* PH3/AlN(0001) with NH2 and NH3 on the top-layer Al atoms in a 3:1 ratio, molecularly adsorbed at 1.00 per nm²: r²SCAN+rVV10 (remark: the slab has an unscreened polarization field) shortest nonbonded P···N distance between adsorbate P and surface N 3.28 Å, maximum change in P–H bond length upon adsorption 0.004 Å